Calculated properties

Tm2CdS4 (Fd-3m) by r2SCAN+D4 -> V/N 24.3 Å3/atom
tetragonal AgZn$_{2}$AlSe$_{4}$ (I$\bar{4}$2m) by DD-RSH-CAM with spin-orbit coupling -> offset of the lowest direct gap above the band gap calculated with DD-RSH-CAM 0.00 eV
orthorhombic SrAl$_{2}$S$_{4}$ (Cccm), temperature: 300, grain: 20, mass of: Sr, mass: 300.0 by Boltzmann equation in r2SCAN, with Sr's mass set to 300 -> r2SCAN Boltzmann-transport lattice thermal conductivity κ$_{lat}$ at 300 K, averaged over x, y and z, with the mass of one element artificially changed 4.11 W/(m K), lattice thermal conductivity along the most conductive direction at 300 K (BTE, r2SCAN, atomic mass of one element changed) 8.44 W/(m K), lattice thermal conductivity along the least conductive direction at 300 K (BTE, r2SCAN, one element's atomic mass modified) 1.95 W/(m K), ratio of maximum to minimum directional lattice thermal conductivity at 300 K from the Boltzmann transport equation with r2SCAN and an altered atomic mass for one element 4.33, isotopically pure average lattice thermal conductivity at 300 K (r2SCAN, BTE, one element's mass changed) 4.16 W/(m K), mean fractional linewidth ⟨Γ/ω⟩ at T = 300 K from the phonon BTE (r2SCAN, one element assigned a different mass) 1.70 %
BaNb5O8 (P4/m) by DFT (r2SCAN) -> clean-limit London penetration depth (r2SCAN, with any spin-orbit correction) 100 nm, clean-limit coherence length (r2SCAN, with any SOC correction) 1483 nm, λ$_{ep}$⟨(ħω)²⟩ in r²SCAN, including any correction for spin–orbit coupling 385 meV², Allen-Dynes logarithmic average frequency ω$_{ln}$ (r2SCAN, any SOC correction included) 23.7 meV